Task: estimate the r²SCAN ΔSCF on r²SCAN+rVV10 geometries result for a C atom (in C2H6Ga; bonded to 3 H and Ga; one of 2 alike) of the adsorbed product of the step O-H* + GaMe3 → O-GaMe2* + CH4 on hydroxyl-covered m-ZrO2(-111) with terminal OH at 2.3/nm², bridging OH at 2.3/nm² and H2O at 2.3/nm² (coverage = 0.75/nm2) (remark: not checked against measurements; the product may have lower forms).
Answer: C 1s core-level shift relative to C bonded to 3 H and Ga in gas-phase GaMe3 -1.32 eV, initial-state effect on the C 1s BE shift relative to the C atom bonded to 3 H and Ga in GaMe3 vapor -0.30 eV and final-state part of the C 1s binding-energy shift vs. C bonded to 3 H and Ga in gas-phase TMGa -1.02 eV

Q: What does HSE06 ΔSCF on r²SCAN+rVV10 geometries give for a C atom (bonded to 3 H and Si; one of 3 alike) of intact adsorbed SiMe3(OMe) on OH-terminated amorphous Al2O3 (7.2 OH nm⁻²) (coverage = 0.90/nm2) (remark: not checked against measurements; one small patch, and a learned potential made the glass; the surface is metastable, as it has a lower form)?
A: The ΔBE(C 1s) referenced to C with 3 H neighbors and one Si neighbor in gaseous SiMe3(OMe) is 0.07 eV.

Task: estimate the r²SCAN ΔSCF on r²SCAN+rVV10 geometries result for a C atom (bonded to H, 2 C and Mg; C-C 1.37 to 1.48 Å, C-Mg 2.34 Å) of intact adsorbed MgCp2 on surface of dried amorphous SiO2, with exposed Si atoms under strain and 1.4 free OH per square nanometre (coverage = 0.69/nm2) (remark: not checked against measurements; one small patch, and a learned potential made the glass; the surface is metastable, as it has a lower form; partly dissociated, with a bond stretched by over 18%; at best metastable, as a reacted form is lower; less sure, as electrons probably drifted into a level that the hole pulls down).
Answer: C 1s binding energy shift relative to C bonded to H, 2 C and Mg in gas-phase MgCp2 0.80 eV and final-state relaxation contribution to the C 1s core-level binding-energy shift vs. gaseous MgCp2 (C bonded to H, 2 C and Mg) -0.94 eV

Task: estimate the PBEsol ΔSCF on r²SCAN+rVV10 geometries result for a C atom (in C10H9Co2O4; bonded to O and Co; one of 2 alike) of reacted dicobalt hexacarbonyl tert-butylacetylene (split into C10H9Co2O4 (on Ir), 2 × CO (on Ir) and H (on Ir)) on uncovered (111) face of iridium (coverage = 0.63/nm2) (remark: not checked against measurements; other products may be lower).
Answer: core-level C 1s binding-energy shift (relative to C bonded to O and Co in gaseous CCTBA, a mean over 6 such atoms, after adding the adsorbate-free surface's work function) -1.80 eV

Task: estimate the r²SCAN ΔSCF on r²SCAN+rVV10 geometries result for a C atom (bonded to H, O and C, and to N of the surface) of intact adsorbed butanal on amorphous Si2N2O (NH2: 1.7 nm⁻², OH: 3.4 nm⁻², NH: 3.4 nm⁻²) (coverage = 0.85/nm2) (remark: not checked against measurements; one small patch, and a learned potential made the glass; the surface is metastable, as it has a lower form).
Answer: core-level C 1s binding-energy shift (relative to C bonded to H, O and C in gaseous butanal) -1.17 eV, initial-state part of the C 1s shift (relative to C bonded to H, O and C in gaseous butanal) 0.43 eV and final-state (screening) part of the C 1s shift (relative to C bonded to H, O and C in gaseous butanal) -1.60 eV

Task: estimate the LAK ΔSCF on r²SCAN geometries result for a C atom (bonded to 5 Ti at 2.01 to 2.13 Å; 2.1 Å from the defect's centre; 2.0 Å into the electrode from the electrode's outer plane) at a Ti vacancy (in the electrode's outer plane) in a stack of monoclinic HfO2(001) between Ti3AlC(001) electrodes (remark: atoms' shifts narrowly missed their lab check; one small model of the interface; atoms move off their sites; the stack's own moments are left out).
Answer: C 1s binding energy shift with respect to the same atom without the defect -0.34 eV

Task: estimate the HSE06 ΔSCF on r²SCAN geometries result for the C-Hf pair (C_Si–Hf_Si) in β-silicon nitride in P63/m (charge -2, atom: C with 2 N at 1.31 to 1.38 Å and 1 Si at 2.03 Å, part of the defect) (remark: such values missed their lab check).
Answer: C 1s BE shift referenced to the carbon-on-silicon defect with charge 0 -4.60 eV

Q: What does PBEsol ΔSCF on r²SCAN+rVV10 geometries give for a C atom (in C6MoO5; bonded to O and Mo; C-O 1.15 Å, C-Mo 2.05 Å; one of 4 alike) of reacted Mo(CO)6 (split into C6MoO5 (on Si and Ti) and O (on Si and Ti)) on pristine (001) facet of C54-type TiSi2 (coverage = 0.64/nm2) (remark: not checked against measurements; the thin slab distorts; the surface is metastable, as it has a lower form; other products may be lower)?
A: The C 1s core-level shift (work function of the adsorbate-free surface added) with respect to C bound to O and Mo in gaseous molybdenum hexacarbonyl is -3.43 eV.

Q: What does PBEsol ΔSCF on r²SCAN+rVV10 geometries give for a C atom (in CH3; bonded to 3 H, and to Ti of the surface; one of 2 alike) of the adsorbed product of the step AlMe2* → AlMe* + Me* (earlier: AlMe3 monomer dissociates at its bond to Me) on bare TiN(100) (coverage 0.86 per nm²) (remark: not checked against measurements; the program warned about the relaxation's electronic state; the product may have lower forms)?
A: The C 1s CLS (reference: C bonded to 3 H and Al in TMAl gas, WF of the adsorbate-free surface added) is -3.77 eV.

Q: What does HSE06 ΔSCF on r²SCAN+rVV10 geometries give for a C atom (bonded to 3 H and N; one of 8 alike) of intact adsorbed Hf(NMe2)4 on clean (10-10)-oriented AlN surface (coverage = 0.59/nm2) (remark: not checked against measurements; partly dissociated, with a bond stretched by over 18%)?
A: The C 1s core-level shift (CLS) vs. C bonded to 3 H and N in gas-phase TDMAH, averaged over 8 such atoms is 0.10 eV.

Q: What does r²SCAN ΔSCF on r²SCAN+rVV10 geometries give for a C atom (bonded to 3 C) of intact adsorbed Pt(MeCp)Me3 on clean (10-10)-oriented GaN surface (coverage = 1.01/nm2) (remark: not checked against measurements; partly dissociated, with a bond stretched by over 18%; at best metastable, as a reacted form is lower)?
A: The core-level C 1s binding-energy shift (relative to C bonded to 3 C and Pt in gaseous Pt(MeCp)Me3) is -1.10 eV, the initial-state part of the C 1s shift (relative to C bonded to 3 C and Pt in gaseous Pt(MeCp)Me3) is 0.32 eV and the final-state (screening) part of the C 1s shift (relative to C bonded to 3 C and Pt in gaseous Pt(MeCp)Me3) is -1.42 eV.

Q: What does PBEsol ΔSCF on r²SCAN+rVV10 geometries give for a C atom (bonded to 2 H, C and S) of intact adsorbed EtSH on uncovered (111) face of palladium (coverage = 0.95/nm2) (remark: not checked against measurements)?
A: The core-level C 1s binding-energy shift (relative to C bonded to 2 H, C and S in gaseous EtSH, after adding the adsorbate-free surface's work function) is -1.27 eV.

Task: estimate the HSE06 ΔSCF on r²SCAN geometries result for the As-C pair (As_B–C_As) in cubic boron arsenide (charge -1, atom: C with 3 B at 1.63 to 1.68 Å and 1 As at 2.16 Å, part of the defect) (remark: such values missed their lab check; one k-point can split like atoms by about 0.3 eV; less sure, as charge may have moved towards the hole).
Answer: C 1s BE shift referenced to the carbon-on-arsenic defect with charge -1 -0.97 eV

Q: What does HSE06 ΔSCF on r²SCAN geometries give for the As-Be pair (As_C–Be_C) in cubic carbon (C) in Fd-3m (charge -1, atom: C with 3 C at 1.50 to 1.52 Å and 1 Be at 1.61 Å, 1.6 Å from the defect) (remark: such values missed their lab check; one k-point can split like atoms by about 0.3 eV)?
A: The C 1s BE shift vs. pristine crystal is -3.21 eV.

Q: What does PBEsol ΔSCF on r²SCAN+rVV10 geometries give for a C atom (bonded to 3 H and N; one of 8 alike) of intact adsorbed Hf(NMe2)4 on fluorinated (-111) facet of m-HfO2 (θ_F = 18.3 nm⁻²) (coverage = 0.76/nm2) (remark: not checked against measurements; the surface is metastable, as it has a lower form; a bond of the surface opens)?
A: The C 1s core-level shift (CLS) vs. C bonded to 3 H and N in gas-phase TDMAH, averaged over 8 such atoms is 1.29 eV.

Q: What does PBEsol ΔSCF on r²SCAN+rVV10 geometries give for a C atom (bonded to 3 H and C; 1.5 Å above the adsorbate-free surface's top heavy atom) of intact adsorbed Hf(NEtMe)4 on C-type (bixbyite) In2O3(111) without adsorbates (coverage = 0.56/nm2) (remark: not checked against measurements)?
A: The C 1s core-level shift vs. C bound to 3 H and another C in gas-phase TEMAH is 0.26 eV.

Q: What does RPBE ΔSCF on r²SCAN+rVV10 geometries give for a C atom (bonded to H, 2 C and Mo; C-C 1.40 to 1.42 Å, C-Mo 2.35 Å; one of 6 alike) of intact adsorbed Mo(C6H6)2 on bare Co(0001) (coverage 1.19 per nm²) (remark: not checked against measurements; partly dissociated, with a bond stretched by over 18%)?
A: The core-level C 1s binding-energy shift (relative to C bonded to H, 2 C and Mo in gaseous Mo(C6H6)2, after adding the adsorbate-free surface's work function) is -0.46 eV.

Q: What does PBEsol ΔSCF on r²SCAN+rVV10 geometries give for a C atom (in C11H10Co2O5; bonded to O and Co, and to Cu of the surface; C-O 1.16 Å, C-Co 1.76 Å, C-surface Cu 2.19 Å; one of 2 alike) of the adsorbed product of the step CCTBA → CO* + C11H10Co2O5* (CCTBA dissociates at its Co-C bond) on bare Cu(111) (coverage 1.14 per nm²) (remark: not checked against measurements; the product may have lower forms)?
A: The core-level C 1s binding-energy shift (relative to C bonded to O and Co in gaseous CCTBA, a mean over 6 such atoms, after adding the adsorbate-free surface's work function) is -2.31 eV.

Q: What does HSE06 ΔSCF on r²SCAN geometries give for Rh on the Si site in 4H-silicon carbide (4H polytype, charge +1, on the Si site with 4 C at 1.89 to 1.90 Å, atom: C with 3 Si at 1.90 Å and 1 Rh at 1.97 Å, 2.0 Å from the defect) (remark: such values missed their lab check)?
A: The ΔEB(C 1s) relative to the same site in the perfect lattice is 1.00 eV and the C 1s core-level shift with respect to the site-averaged pristine bulk value is 1.02 eV.

Task: estimate the PBEsol ΔSCF on r²SCAN+rVV10 geometries result for a C atom (bonded to 3 H and N; one of 8 alike) of intact adsorbed Zr(NMe2)4 on clean Si(100)-p(2×2) with buckled dimers (coverage = 0.85/nm2) (remark: not checked against measurements).
Answer: C 1s CLS relative to gas-phase Zr(NMe2)4 reference (C bonded to 3 H and N, mean over 8 atoms) 0.01 eV

Task: estimate the PBEsol ΔSCF on r²SCAN+rVV10 geometries result for a C atom (in C3H9Si; bonded to 3 H and Si) of the adsorbed product of the step SiHMe3 → SiMe3* + H* on uncovered (110) face of tantalum (coverage = 0.81/nm2) (remark: not checked against measurements; the product may have lower forms).
Answer: core-level C 1s binding-energy shift (relative to C bonded to 3 H and Si in gaseous SiHMe3, after adding the adsorbate-free surface's work function) -1.23 eV

Task: estimate the r²SCAN ΔSCF on r²SCAN+rVV10 geometries result for a C atom (in C9H24NO3Si, which has no bond to the surface; bonded to 3 H and C; one of 3 alike) of reacted (3-aminopropyl)triethoxysilane (turned into C9H24NO3Si (with H from the slab, with no bond to the surface)) on H-covered Ru(0001) (θ = 1 ML, fcc sites) (coverage = 0.63/nm2) (remark: not checked against measurements; other products may be lower; the hole is probably overscreened in this small cell).
Answer: core-level C 1s binding-energy shift (relative to C bonded to 3 H and C in gaseous APTES, after adding the adsorbate-free surface's work function) -0.02 eV

Q: What does RPBE ΔSCF on r²SCAN+rVV10 geometries give for a C atom (bonded to 2 F, and to 3 Mo of the surface) of intact adsorbed CF2 on uncovered (110) face of molybdenum (coverage = 0.89/nm2) (remark: not checked against measurements; at best metastable, as a reacted form is lower)?
A: The XPS chemical shift of C 1s vs. C bonded to 2 F in CF2(g) (adsorbate-free surface work function added) is -6.83 eV.

Task: estimate the r²SCAN ΔSCF on r²SCAN+rVV10 geometries result for a C atom (bonded to H and 2 C, and to Ta of the surface; C-C 1.37 to 1.49 Å, C-surface Ta 2.78 Å; one of 2 alike) of intact adsorbed pyridine on clean (100) facet of the cubic polymorph of TaN (distorted structure) (coverage = 0.65/nm2) (remark: not checked against measurements; the thin slab distorts; the surface is metastable, as it has a lower form; the slab is probably too thin, so it may be 0.4 eV off).
Answer: core-level C 1s binding-energy shift (relative to C bonded to H and 2 C in gaseous pyridine, the lower in binding energy of 2 such, after adding the adsorbate-free surface's work function) -2.82 eV, initial-state part of the C 1s shift (relative to C bonded to H and 2 C in gaseous pyridine, the lower in binding energy of 2 such, after adding the adsorbate-free surface's work function) 0.07 eV and final-state (screening) part of the C 1s shift (relative to C bonded to H and 2 C in gaseous pyridine, the lower in binding energy of 2 such, after adding the adsorbate-free surface's work function) -2.89 eV

Q: What does PBEsol ΔSCF on r²SCAN+rVV10 geometries give for a C atom (in C5H5; bonded to H and 2 C, and to Al of the surface) of the adsorbed product of the step RuCp2 → Ru(C5H5)* + C5H5* on uncovered (111) face of aluminum (coverage = 0.91/nm2) (remark: not checked against measurements; the product may have lower forms)?
A: The C 1s core-level shift relative to C bonded to H, 2 C and Ru in gas-phase RuCp2 (adsorbate-free surface's work function added) is -1.77 eV.

Task: estimate the PBEsol ΔSCF on r²SCAN+rVV10 geometries result for a C atom (bonded to 3 H and Al, and to Ni of the surface) of intact adsorbed AlMe2(OiPr) on clean NiSi(010) (Pnma setting, b the shortest axis) (coverage = 0.44/nm2) (remark: not checked against measurements; the thin slab distorts; the surface is metastable, as it has a lower form; at best metastable, as a reacted form is lower).
Answer: ΔBE (C 1s, adsorbate-free surface WF added) vs. C bonded to 3 H and Al in the gas-phase DMAI monomer, AlMe2(OiPr) -1.20 eV

Task: estimate the HSE06 ΔSCF on r²SCAN+rVV10 geometries result for a C atom (in CH3; bonded to 3 H, and to Ge of the surface) of the adsorbed product of the step AlMe3 → AlMe2* + Me* on clean Ge(100)-p(2×2) with buckled dimers (coverage = 0.78/nm2) (remark: not checked against measurements; the product may have lower forms).
Answer: C 1s photoelectron binding-energy shift ΔEb, taking C bonded to 3 H and Al in gaseous (CH3)3Al as zero -0.91 eV

Q: What does r²SCAN ΔSCF on r²SCAN+rVV10 geometries give for a C atom (bonded to H and 2 O) of intact adsorbed HCOOH on ZnO(10-10) (wurtzite), fluorinated, 11.9 F per square nanometre (coverage = 0.75/nm2) (remark: not checked against measurements; the surface is metastable, as it has a lower form; at best metastable, as a reacted form is lower; less sure, as electrons probably drifted into a level that the hole pulls down)?
A: The shift in carbon 1s binding energy from that of carbon bonded to H and 2 O in HCOOH vapour is -0.14 eV and the final-state component of the C 1s core-level shift (CLS) vs. C bonded to H and 2 O in gas-phase HCOOH is -1.95 eV.

Q: What does HSE06 ΔSCF on r²SCAN+rVV10 geometries give for a C atom (bonded to 2 O and C) of intact adsorbed EtCOOH on bare (101) surface of anatase TiO2 (coverage = 0.86/nm2) (remark: not checked against measurements; less sure, as electrons probably drifted into a level that the hole pulls down)?
A: The carbon 1s core-level binding-energy shift relative to C bonded to 2 O and C in propanoic acid vapour is -0.09 eV.